DFT results

compound  space group  method  N(E) within ~0.2 eV of E_F [states/eV per atom]  spin polarisation in the vicinity of the Fermi level [%]  maximum atom-resolved spin moment [Bohr magnetons]
ScTiO₃  R3̄c  DFT (PBEsol)  0.451  73.36  0.703